r2SCAN + T-matrix and Boltzmann transport predicts that Al at an interstitial site in magnesium oxide (MgO) (charge +3, no free-carrier scattering, 1e20 defects/cm³) (remark: this method missed its lab check on dopants that give free carriers; the defect's scattering is probably a little low) has a κ_lat at 300 K with defect-induced IFC changes alone (defect mass set to zero) of 31.7 W/(m·K).

r2SCAN with HSE06 band edges predicts that Ru at an interstitial site in cuprite copper(I) oxide (in the growth that favours it most, with chemical potentials relative to the elements of -0.45 eV for Ru) (remark: a lower state may be missing; not checked against measurements) has a defect formation energy at the valence band maximum (q = +2) of 3.30 eV and a defect formation energy at the valence band maximum (q = -1) of 6.00 eV.

PBE0-D3(BJ) predicts that gaseous Si(NHMe)(OMe)3 has a distance from the central Si to the ligand N atom of 1.693 Å, a distance from the central Si to the ligand O atom of 1.627 Å, an intrinsic atomic orbital partial charge on the central silicon of 1.75 e and a q(Si) of the central atom from Bader analysis of 3.25 e.

HSE06 (partly with r2SCAN force constants) + T-matrix and Boltzmann transport gives Cd substituting for Si in 4H-silicon carbide (4H polytype, hexagonal (h) Si site, charge -2, no free-carrier scattering, 1e20 defects/cm³, averaged over directions) (remark: the same calculation in r2SCAN missed its lab check on dopants that give free carriers; the defect's scattering is probably a little low; from a small supercell, whose images affect the defect strongly) a reduction in lattice thermal conductivity at 300 K of 64 % and an additional thermal resistivity at 300 K of 3.8 m K/kW.

GGA-PBEsol gives W_3 on monolayer h-BN (lowest form found, unreacted with the surface) (remark: the same calculation in r2SCAN+rVV10 missed its lab check; a cluster changed between flat and heaped in this method) a binding energy per atom relative to isolated adatoms (positive = bound) of 3.93 eV, an energy to remove one atom from the cluster as an isolated adatom of 6.27 eV, an excess energy per atom relative to the bulk metal of 4.90 eV and a cluster binding energy per atom with respect to atoms in vacuum (> 0 if bound) of 4.25 eV.

HSE predicts that a Zn vacancy adjacent to antisite Ga on the Zn sublattice in IGZO (InGaZnO4) in P2/m, No. 10 (Ga and Zn ordered in rows, charge 0, spin 1/2, about Cs symmetry, nucleus: Ga with 5 O at 1.88 to 2.05 Å, part of the defect, 4.85 Å from the atom with the most spin) (remark: this charge is never the stable one; the isotropic part lacks core polarization) has an A_iso(⁶⁹Ga) of -1.97 MHz and a dipolar hyperfine coupling T(⁶⁹Ga) (A∥ = A_iso + 2T) of 0.18 MHz.

ωB97M-V//ωB97X-D3(BJ) predicts that gaseous ICl3 (name: iodine trichloride) has a Cl(3p) character of the hole left by vertical ionisation of 57 %, an I(5p) character of the hole left by vertical ionisation of 42 % and an RMS radius of the orbital vacated by vertical ionization of 2.2 Å.

RPBE//rev-vdW-DF2 predicts that the reaction SiClI3* → SiI3* + Cl* on Si-terminated ZrSi2(021) (axes c < a < b) (remark: the path may rise further; only an estimate, as no saddle converged; the reactant is unbound in this method, so this means little; the top lies below the separated reactants or products) has an activation barrier relative to the adsorbed reactant of -0.43 eV.

HSE06 on r2SCAN+rVV10 geometries predicts that a free-standing (111) slab of monoclinic (P21/c) ZrO2 with 3 cation layers (with 4 × (O replaced by 2 F) on each face per 49 Å² cell) (remark: not checked against measurements; the k-mesh can miss a band edge) has an average bulk-based EA of the two surfaces of 5.23 eV.

HSE predicts that Te substituting for Ge in GeSi3 in P-4m2, No. 115 (an ordered alloy, with the pure elements as reservoirs) (remark: not converged with the cell's size; not checked against measurements) has a defect formation energy at the valence band maximum (q = 0) of 2.27 eV.

HSE06 on r2SCAN geometries gives slip by 1/2[1-10] on (111) in CdTe in F-43m (in the shuffle set) (remark: not checked against measurements) an unstable stacking fault energy γ_usf with relaxation only normal to the slip plane of 511 mJ/m².

rev-vdW-DF2 predicts that an adlayer of atomic P on Si-terminated hexagonal MoSi2(10-11) (1.07 nm² cell) (remark: not checked against measurements) has a ΔEf per adsorbate at 0.9 nm^-2 vs. PH3(g) and H2(g), mean of -1.30 eV, a ΔEf per adsorbate at 3.7 nm^-2 vs. PH3(g) and H2(g), mean of -1.12 eV and a ΔEf per adsorbate at 5.6 nm^-2 vs. PH3(g) and H2(g), mean of -0.98 eV.